Simulation summary

Compound, Symmetry, System, Theory, Remark, Result
LaIn2BiSe4, P2/m, +2.4% biaxial strain in the (010) plane, PBEsol, doubtful, refractive index at 589 nm 4.390; k at 589 nm 2.206
CaSnSb2O8, C2/m, -, SevenNet-l3i5+D3(BJ) (machine-learned potential), -, frequency of the lowest Γ-point optical mode (negative values denote imaginary frequencies) 75.89 cm^-1